Simulation summary

A two-dimensional structure of PtNb$_{2}$S$_{4}$Se$_{2}$ (space group C2/m, monoclinic) (2 layers) was studied in PBEsol, where its work function Φ equals 5.4 eV.
Within MS-PBEl, LaIn$_{6}$(100) surface (space group P4/nbm, tetragonal) (9.8 Å film) is found to have a work function Φ of 3.7 eV.
Within r2SCAN, CaZnPtGe$_{2}$(100) surface (space group I$\bar{4}$m2, tetragonal) (4.2 Å film) is found to have a work function Φ of 3.7 eV.
SrLaIr$_{2}$Ge$_{4}$(010) surface (space group Amm2, orthorhombic) (6.6 Å film) was studied in HSE06, where its work function Φ equals 3.8 eV.
Hf$_{3}$MoRu$_{2}$(110) surface (space group P4/mmm, tetragonal) (9.1 Å film) was studied in optB88-vdW, where its work function Φ equals 4.7 eV.
Within SCAN+rVV10, Mg$_{2}$Pd$_{2}$In$_{3}$(100) surface (space group C2/m, monoclinic) (9.1 Å film) is found to have a work function Φ of 4.1 eV.
Within r2SCAN, YZrP$_{2}$(10$\bar{1}$0) surface (space group R$\bar{3}$m, rhombohedral) (5.5 Å film) is found to have a work function Φ of 3.8 eV.
The (11-20) surface of Ta2AlC (space group R3m) (7.7 Å film) was studied in r2SCAN, where its work function Φ equals 3.7 eV.
Within mBEEF, the (100) surface of NbPd2 (space group I4/mmm) (8.4 Å film) is found to have a work function Φ of 4.3 eV.
Within rev-vdW-DF2, WSi(001) surface (space group P4/nmm, tetragonal) (11.2 Å film) is found to have a work function Φ of 4.5 eV.
Within PBEsol, niobium subcarbide(10$\bar{1}$0) surface (space group P$\bar{3}$m1, trigonal) (5.4 Å film) is found to have a work function Φ of 3.5 eV.
Within HSE06, the (100) surface of CoIn5 (space group I4/mcm) (6.9 Å film) is found to have a work function Φ of 4.0 eV.
Mn$_{2}$CoZn(110) surface (space group F$\bar{4}$3m, cubic) (6.0 Å film) was studied in AM05 (remark: doubtful), where its work function Φ equals 4.4 eV.
Within r2SCAN+SOC, TaTcIrAl(110) surface (space group F$\bar{4}$3m, cubic) (8.7 Å film) is found to have a work function Φ of 4.7 eV.
Within PBEsol, Sc$_{3}$Rh$_{2}$In$_{3}$(10$\bar{1}$0) surface (space group P$\bar{6}$2m, hexagonal) (6.4 Å film) is found to have a work function Φ of 3.6 eV.
Within PBEsol, the (110) surface of TiRuRhIn (space group F-43m) (4.4 Å film) is found to have a work function Φ of 4.6 eV.
Nb$_{4}$V$_{2}$Mo$_{3}$(11$\bar{2}$0) surface (space group P$\bar{3}$m1, trigonal) (4.5 Å film) was studied in HSE06, where its work function Φ equals 4.5 eV.
The (110) surface of Mn4FePtNi4 (space group P4/m) (18.8 Å film) was studied in WC, where its work function Φ equals 3.5 eV.
Within vdW-DF2, the (010) surface of CrCo5 (space group Cm) (3.7 Å film) (remark: doubtful) is found to have a work function Φ of 4.9 eV.
Ni$_{4}$Cu$_{3}$Al(100) surface (space group I4/mmm, tetragonal) (7.2 Å film) was studied in HSE12s, where its work function Φ equals 4.6 eV.
Within PBEsol, Mo$_{2}$Ge$_{3}$(100) surface (space group C2/m, monoclinic) (11.1 Å film) is found to have a work function Φ of 4.9 eV.
A thin film exposing the (100) face of CaRuSn (about 9 Å thick (on the ordered crystal's own axes), with Cd for the outermost Ca) was studied in HSE06 (remark: doubtful: a label or description may not fit the structure that was computed), where its work function Φ equals 4.3 eV.
Within r2SCAN+SOC, LaGa$_{4}$Al(110) surface (space group Cmcm, orthorhombic) (12.9 Å film) is found to have a work function Φ of 3.3 eV.
A thin film exposing the (010) face of Nb$_{5}$Ni (about 13 Å thick ({110} on the underlying cubic axes), with Ti for the outermost Nb) was studied in HISS+SOC, where its work function Φ equals 4.3 eV.